First-principles data

r²SCAN gives Sr2SnO4 (P4_2/ncm) a formation enthalpy of -2.6 eV atom⁻¹.